First-principles data

| Compound | Symmetry | Method | Remark | Energy of mixing from MgHf2In3 and MgZr2In3 in the P4/mmm structure [meV/atom] |
|---|---|---|---|---|
| MgHfZrIn3 | I4/mmm | r²SCAN+D3(BJ)-ATM | doubtful: the cell and its end members may not have kept one structure | 0.409 |